DFT (r2SCAN) run on tetragonal CuBiOS (P4/nmm), (102)-oriented surface finished: valence band maximum below the vacuum level = 4.02 eV